DFT results

| crystal | case | method | remark | result |
|---|---|---|---|---|
| β-silicon nitride | P_Si-C_Si associate, charge -1, C1 symmetry, local vibrational mode: the highest of 5, mainly a stretch of N-P | RPBE at r2SCAN's lattice | - | harmonic wavenumber 1279 cm⁻¹ |
| Ga-Zn-O in the amorphous phase (Ga:Zn at. ratio 1:1) | O atom (bonded to 2 Ga and 1 Zn at 1.85 to 1.98 Å), defect-free, quenched sample 1 | HSE06 on r2SCAN geometries | such values missed their lab check; a learned potential made the glass | ¹⁷O quadrupole coupling C_Q (eQV_zz/h) -5.37 MHz |
| potassium ad-atom on a single freestanding sheet of 2H-phase MoTe2 | - | DFT-HSE06 | the spin is unsure; may be a broken-symmetry spin state; such sites, shapes and spins missed their lab check | net spin polarization N_↑ − N_↓ in the -1 charge state 0.0 Bohr magnetons |
| CoSi(100) slab with one Br atom substituted at the Si site 0.6 Å below its Co/Si-terminated surface | Br relaxes off the site | RPBE on rescaled rev-vdW-DF2 geometries | the same calculation in rev-vdW-DF2 missed its lab check on pure metals | energy of the impurity at this site relative to the same kind of site 4.4 Å deep (negative means more stable here) -4.43 eV |
| In-Ga-O in the amorphous phase (In:Ga at. ratio 3:1) | O atom (bonded to 4 In; 3.47 Å from the defect) at an O vacancy (charge 0; the missing O was bonded to 3 In and 1 Ga; nearest metals Ga at 1.6 Å, In at 1.9 Å, In at 2.4 Å, In at 2.5 Å and In at 3.7 Å) | DFT-r2SCAN | such values missed their lab check; a learned potential made the glass | ¹⁷O quadrupole coupling C_Q (eQV_zz/h) -1.51 MHz; quadrupolar asymmetry 0.86 |
| otherwise clean Si(001)-(2×1) with a Ge top layer | reaction PH* → P* + H* (decomposition of an adsorbed fragment; the group's H moves to a surface Ge atom that is bonded to its site) bridging neighbouring atoms of two dimers in one row (Ge and Ge), 2.36 nm² cell | r2SCAN+rVV10 | other bonds change too; the path was followed in a higher electronic state; the surface rearranged as it relaxed | zero-point vibrational energy (ZPVE) correction to the reaction energy 0.01 eV |
| amorphous indium gallium zinc oxide with an atomic ratio of In:Ga:Zn = 2:1:3 | O atom (bonded to 1 Ga and 2 Zn at 1.84 to 2.09 Å), defect-free, quenched sample 2 | DFT-r2SCAN | such values missed their lab check; a learned potential made the glass | ¹⁷O quadrupole coupling C_Q (eQV_zz/h) -3.46 MHz; quadrupolar asymmetry 0.47 |
| F adatom overlayer on Si-terminated TiSi2(111) (C54 phase) | 1.36 nm² cell | optB88-vdW//rev-vdW-DF2 | not checked against measurements; the surface itself rearranges; at best metastable in rev-vdW-DF2; lies above a mixture of thinner and denser layers in rev-vdW-DF2; may be far too high, as forms that rebuild the surface were set aside | average formation energy per adsorbed species at 13.2 per square nanometre, relative to F2 in the gas phase -3.96 eV |
| fourth transition state in the aqueous cleavage of the Si-O bond of Si(OH)2F-OSiH3 (a cluster model of SiO2) by water (helped by NH4⁺) | 3 further explicit waters, etchant at 1 mol/L, associative path; at this point: Si-O breaks | B3LYP-D4/C-PCM | - | d(Si–O) for the bond to the leaving group 2.188 Å; magnitude of the unstable-mode frequency 111 cm⁻¹ |
| the gas-phase reaction Zr(MeCp)Et3 → Zr(MeCp)Et2 + Et | - | a collision-limit estimate on ωB97M(2)//PBE0-D3(BJ) | not checked against measurements | log10 of the upper-bound first-order rate constant (s⁻¹) in the high-pressure limit at 200 °C -9.5; log10 of the upper-bound first-order rate constant (s⁻¹) in the high-pressure limit at 300 °C -4.4; log10 of the upper-bound first-order rate constant (s⁻¹) in the high-pressure limit at 400 °C -0.8 |
| clean AlAs(110) surface | neutral C atom on As's site, 1.36 nm² cell | r2SCAN+rVV10 | this method missed its lab check; may include the trapping of the dopant's carrier | E(top layer) − E(layer 6) -0.05 eV; segregation energy from the 6th to the 2nd atomic layer, negative if favorable -0.31 eV; subsurface segregation energy from layer 6 to layer 3, negative if favored 0.06 eV; energy of the atom in the fourth layer relative to the sixth layer -0.04 eV |
| short-circuited Pd(001)/PbTiO3(001)/Pd(001) capacitor with a tetragonal P4mm film | 17 cation planes thick, ending in PbO, fcc Pd strained to fit the film, abrupt single-domain model | PBEsol on r2SCAN+rVV10 geometries | the same calculation in r2SCAN+rVV10 missed its lab check; includes any change in the interface's bonding | n-type SBH difference between polarization states (away from minus toward the electrode) 0.69 eV |
| AlHMe2 adsorbed on α-cristobalite SiO2(101) with 2.4 OSiMe3 and 2.4 OH per nm² | coverage 0.61 per nm², intact | r2SCAN+rVV10 | distant slab atoms move, so it may depend on the cell's size; one of several forms of this termination | surface distortion energy 0.32 eV; deformation energy of the adsorbate 0.23 eV; interaction term of the adsorption energy, with adsorbate and surface in their deformed geometries -1.70 eV; change in nonlocal dispersion energy on adsorption -0.40 eV |
| amorphous indium gallium zinc oxide with an atomic ratio of In:Ga:Zn = 5:1:6 | O atom (bonded to 1 In and 3 Zn; 2.81 Å from the defect) at interstitial H (charge -1; as H on metal; nearest metals Zn at 1.7 Å, Zn at 1.7 Å, Zn at 1.8 Å, In at 2.9 Å and Zn at 3.3 Å) | DFT-r2SCAN | not checked against measurements; a learned potential made the glass; usually not the lowest form at this charge; includes a lasting rearrangement of the glass; without the cell's charged background, about 0.2 eV higher per unit of positive charge; with the core hole its sign may differ | O 1s XPS binding energy shift (initial-state approximation) referenced to the mean of all O sites in the defect-free film 0.12 eV; initial-state contribution to the O 1s binding energy shift, referenced to the same atom with no defect present -0.31 eV |
| N_S adjacent to V_S in the same S plane, free-standing 2H-WS2 single layer | - | rev-vdW-DF2 | - | stable charge state at midgap Fermi level -1 e |
| aqueous cleavage of the Si-H bond of Si(SiH3)(PH2)(OH)-H (a cluster model of silicon with phosphorus) by F⁻ | 3 further explicit waters, etchant at 1 mol/L, associative path | r2SCAN-D4/SMD//B3LYP-D4 | this method missed its lab check; rough, as its top isn't a saddle | effective activation Gibbs energy at 25 °C (maximum rise above the lowest preceding minimum, reactants included) 71.4 kJ/mol; log10 of the pseudo-first-order Eyring rate constant per bond in s⁻¹ at 25 °C and 1 mol/L etchant 0.3 |
| gas-phase reaction Mg(acac)2(CO) → Mg(acac)2 + CO | acac: acetylacetonato | PBE0-D3(BJ) | a ligand is only loosely held | R(Mg-C_LG) in the reactant, LG = leaving group 2.943 Å; cumulative Wiberg-Mayer bond order of the leaving ligand to the remaining fragment 0.04; sum of Bader atomic charges over the leaving ligand in the reactant 0.00 e; D_e (frozen fragment geometries) 17 kJ/mol |
| the gas-phase dissociative ionization e⁻ + SiO → Si⁺ + O + 2 e⁻ | - | CCSD(T)//ωB97X-D3(BJ) | not checked against measurements | 0 K thermochemical threshold energy 16.24 eV |
| tetragonal barium titanate | La_Ba center, in the growth that favours it most, with chemical potentials relative to the elements of -2.74 eV for La and -1.7 eV for Ba | r2SCAN with HSE06 band edges | the perfect host is probably unstable at 0 K; not checked against measurements | formation energy at the VBM for charge state +1 -3.24 eV; formation energy for E_F in the middle of the band gap -1.58 eV |
| polar orthorhombic (Pca21) ZrO2 with Gd on 3.12% of the cation sites, Ga on 3.12% of the cation sites and compensating vacancies on 1.56% of the O sites | stress-free, one quasi-random Zr30GdGaO63 cell | DFT-HSE06 | not checked against measurements | ε_∞ (mean) 4.62 |
| gaseous ScF | name: scandium monofluoride | ωB97X-D3(BJ) | - | Sc–F separation 1.814 Å |
| surface dissociation step Si2(ad) → 2 Si(ad) on molybdenum(321) | - | r2SCAN+rVV10//rev-vdW-DF2 | not checked against measurements; an adsorbate's atoms are at most weakly bonded to each other | reaction energy with each species adsorbed separately -0.13 eV |
| gas-phase dissociation AlMe(SH)⁺ → AlMe + SH⁺ | - | ωB97M-V//ωB97X-D3(BJ) | not checked against measurements | energy of dissociation at 0 K 6.27 eV |
| P-doped silica glass (PSG, atomic P/Si = 1/8, Si32P4O74 supercell) | one H2 molecule, at one cell's bottleneck, in a ring of 9 Si, 1 P and 10 O atoms, centred 2.29 Å from the nearest atom of the undisturbed glass, closest contact H to O 2.24 Å | transition-state theory on r2SCAN+rVV10 | not checked against measurements; the glass is a bond-switching model; uncertain by an order of magnitude or more; a real film may be far more permeable | log10 permeability coefficient (mol m⁻¹ s⁻¹ Pa⁻¹) for that cell at 25 °C, dilute gas -19.2; log10 permeability coefficient (mol m⁻¹ s⁻¹ Pa⁻¹) for that cell at 200 °C, dilute gas -17.0; log10 permeability coefficient (mol m⁻¹ s⁻¹ Pa⁻¹) for that cell at 400 °C, dilute gas -15.8; log10 permeability coefficient (mol m⁻¹ s⁻¹ Pa⁻¹) for that cell at 900 °C, dilute gas -14.6 |